DFT results

Crystal & Symmetry & System & Theory & Remark & Specific surface energy [J/m^2] & expt. \\
\hline
Al5N2P2As & R3m, No. 160 & (11-20) slab, slab thickness = 5.4 Å & SevenNet-0 (machine-learned potential) & - & 0.54 & - \\
TiRuNiGa & P4mm, No. 99 & (110) slab, slab thickness = 4.3 Å & PET-MAD-S 1.6 (machine-learned potential) & - & 1.78 & - \\
CoPdNi & P3m1, No. 156 & (11-20) slab, slab thickness = 3.9 Å & GGA-PBEsol & - & 2.24 & - \\
TaAl & Cmmm, No. 65 & (010) slab, slab thickness = 14.8 Å & LDA & doubtful: it includes the strain energy of another functional's geometry & 2.30 & - \\
ordered Cd0.5Zn0.5O & R3m, No. 160 & (11-20) slab, slab thickness = 5.0 Å & PBE+D3(BJ) & - & 1.14 & - \\
ordered Ba0.5Sr0.5O & P4/mmm, No. 123 & (110) slab, slab thickness = 10.7 Å & revPBE & - & 0.39 & - \\
alpha-tellurium dioxide & - & (001) slab, slab thickness = 9.3 Å & r²SCAN & doubtful: it includes the strain energy of another functional's geometry & 0.53 & - \\
ordered Hf0.5Ti0.5O2 & Pc, No. 7 & (010) slab, slab thickness = 5.3 Å & GGA-PBEsol & - & 0.68 & - \\
MoGeSi & Pnma, No. 62 & (100) slab, slab thickness = 6.2 Å & MACE-MPA-0 (machine-learned potential) & - & 1.79 & - \\
hafnium dioxide (HfO2) & P42/nmc, No. 137 & (100) slab, slab thickness = 7.1 Å & MACE-MPA-0+D3(BJ) (machine-learned potential) & - & 1.39 & - \\
ZrCoBi & F-43m & (110) surface, 10.9 Å film & GGA-PBE & doubtful: it includes the strain energy of another functional's geometry & 1.43 & - \\
TiTaGe2Si2 & C2, No. 5 & (100) slab, slab thickness = 8.5 Å & rev-vdW-DF2 & doubtful: it includes the strain energy of another functional's geometry & 1.83 & - \\
monoclinic zirconium oxide & P21/c, No. 14 & (001) slab, slab thickness = 10.4 Å & GGA-PBEsol & - & 1.53 & ZrO2 (monoclinic, P21/c): mean surface energy = 2.9 J/m² (surface enthalpy, hydrated surface, averaged over facets, calorimetry on nanoparticles) \\
lautite (CuAsS) & Pnma & (100) surface, 11.4 Å film & r²SCAN & doubtful: it includes the strain energy of another functional's geometry & 0.44 & - \\
orthorhombic dinickel germanide & - & (001) slab, slab thickness = 14.6 Å & SevenNet-0 (machine-learned potential) & - & 1.42 & - \\
Y2ScGaN4 & R3m, No. 160 & (11-20) slab, slab thickness = 4.9 Å & PET-MAD-S 1.6 (machine-learned potential) & - & 2.04 & - \\
ZnSnN2 & P3m1 & (11-20) surface, 3.4 Å film & GGA-PBEsol & - & 1.11 & - \\
FeNiB2 & Pmn21, No. 31 & (010) slab, slab thickness = 10.2 Å & LDA & doubtful: it includes the strain energy of another functional's geometry & 3.00 & - \\
ZrNbCN & P3m1, No. 156 & (11-20) slab, slab thickness = 6.2 Å & GGA-PBE & doubtful: it includes the strain energy of another functional's geometry & 3.02 & - \\
C16 Al2Cu & - & (101) slab, slab thickness = 5.6 Å & vdW-DF-cx & doubtful: it includes the strain energy of another functional's geometry & 1.54 & - \\
zirconium cobalt hydride (ZrCoH3) & Cmcm, No. 63 & (010) slab, slab thickness = 5.1 Å & PET-OMat-S (machine-learned potential) & - & 1.77 & - \\
TaMo2 & Fmmm, No. 69 & (110) slab, slab thickness = 5.3 Å & MACE-MPA-0 (machine-learned potential) & - & 3.07 & - \\
beta-silicon nitride & - & (0001) slab, slab thickness = 5.9 Å & non-SCC DFTB (tight binding) & - & 1.60 & Si3N4 (phase not stated): mean surface energy = 1.8 J/m² (powder, clean, not oxidised) \\
WGeSi & I4mm & (110) surface, 13.9 Å film & GGA-PBE & - & 1.95 & - \\